DFT results

- AlB2-type HfB2 (P6/mmm): PET-MAD-S 1.6 (machine-learned potential) second-order elastic constant C$_{44}$ 222.9 GPa, ν$_{H}$ 0.098, polycrystalline longitudinal elastic wave velocity v$_{l}$ 6.420 km/s, speed of sound (shear waves, polycrystal) 4.286 km/s, elastic-constant Debye temperature T$_{D}$ 652.3 K; vs experimental value: Poisson's ratio = 0.12 (AlB2 type), Debye temperature = 550 K
- Ba$_{2}$ScTaO$_{6}$ (P4/mmm): MACE-MPA-0 (machine-learned potential) second-order elastic constant C$_{44}$ 87.29 GPa
- AuNiSn2 (P3m1): PET-OMat-S (machine-learned potential) second-order elastic constant C$_{44}$ 40.93 GPa, ν$_{H}$ 0.350, polycrystalline longitudinal elastic wave velocity v$_{l}$ 3.569 km/s, speed of sound (shear waves, polycrystal) 1.714 km/s, elastic-constant Debye temperature T$_{D}$ 210.6 K
- ordered ScIn$_{0.5}$Ga$_{0.5}$O$_{3}$ (R3): SevenNet-l3i5 (machine-learned potential) second-order elastic constant C$_{44}$ 66.78 GPa, ν$_{H}$ 0.319, polycrystalline longitudinal elastic wave velocity v$_{l}$ 7.059 km/s, speed of sound (shear waves, polycrystal) 3.639 km/s, elastic-constant Debye temperature T$_{D}$ 533.4 K
- HfMoSi$_{2}$C$_{4}$ (P3m1): PET-OMat-S (machine-learned potential) second-order elastic constant C$_{44}$ 23.66 GPa, ν$_{H}$ 0.353, polycrystalline longitudinal elastic wave velocity v$_{l}$ 6.440 km/s, speed of sound (shear waves, polycrystal) 3.066 km/s, elastic-constant Debye temperature T$_{D}$ 442.8 K
- Mg$_{2}$PBr (P3m1): PET-MAD-S 1.6 (machine-learned potential) second-order elastic constant C$_{44}$ 10.22 GPa, ν$_{H}$ 0.311, polycrystalline longitudinal elastic wave velocity v$_{l}$ 5.245 km/s, speed of sound (shear waves, polycrystal) 2.746 km/s, elastic-constant Debye temperature T$_{D}$ 322.2 K
- CdO (P42/mnm): LDA second-order elastic constant C$_{44}$ 13.59 GPa, ν$_{H}$ 0.440
- ordered Mg$_{0.5}$Cd$_{0.5}$O (P4/mmm): PET-OMat-S (machine-learned potential) second-order elastic constant C$_{44}$ 70.76 GPa, ν$_{H}$ 0.296, polycrystalline longitudinal elastic wave velocity v$_{l}$ 6.128 km/s, speed of sound (shear waves, polycrystal) 3.297 km/s, elastic-constant Debye temperature T$_{D}$ 478.2 K
- RhCo$_{2}$Ag (P3m1): PET-OMat-S (machine-learned potential) second-order elastic constant C$_{44}$ 45.58 GPa, ν$_{H}$ 0.322, polycrystalline longitudinal elastic wave velocity v$_{l}$ 4.939 km/s, speed of sound (shear waves, polycrystal) 2.531 km/s, elastic-constant Debye temperature T$_{D}$ 354.1 K
- Sn5S9Se (P3m1): MACE-MPA-0+D3(BJ) (machine-learned potential) second-order elastic constant C$_{44}$ 12.08 GPa, ν$_{H}$ 0.249
- Hf$_{2}$RuNb$_{2}$N$_{5}$ (R3m): PET-OMat-S (machine-learned potential) second-order elastic constant C$_{44}$ 136.1 GPa, ν$_{H}$ 0.311, polycrystalline longitudinal elastic wave velocity v$_{l}$ 6.154 km/s, speed of sound (shear waves, polycrystal) 3.221 km/s, elastic-constant Debye temperature T$_{D}$ 481.7 K
- LuSc$_{2}$N$_{3}$ (P-3m1): PET-OMat-S (machine-learned potential) second-order elastic constant C$_{44}$ 141.5 GPa
- ordered Ga$_{0.5}$Al$_{0.5}$P (P3m1): GFN1-xTB (tight binding) second-order elastic constant C$_{44}$ 30.40 GPa
- NiCd$_{3}$ (Pm-3m): GGA-PBEsol second-order elastic constant C$_{44}$ 47.21 GPa, ν$_{H}$ 0.357, polycrystalline longitudinal elastic wave velocity v$_{l}$ 3.821 km/s, speed of sound (shear waves, polycrystal) 1.800 km/s, elastic-constant Debye temperature T$_{D}$ 234.2 K
- BiTiAl2O6 (R3): PET-OMat-S (machine-learned potential) second-order elastic constant C$_{44}$ 68.79 GPa, ν$_{H}$ 0.293, polycrystalline longitudinal elastic wave velocity v$_{l}$ 6.456 km/s, speed of sound (shear waves, polycrystal) 3.494 km/s, elastic-constant Debye temperature T$_{D}$ 528.2 K
- Zn$_{4}$HfSiO$_{8}$ (I-4): MACE-MPA-0 (machine-learned potential) second-order elastic constant C$_{44}$ 36.33 GPa, ν$_{H}$ 0.377, polycrystalline longitudinal elastic wave velocity v$_{l}$ 5.046 km/s, speed of sound (shear waves, polycrystal) 2.246 km/s, elastic-constant Debye temperature T$_{D}$ 321.6 K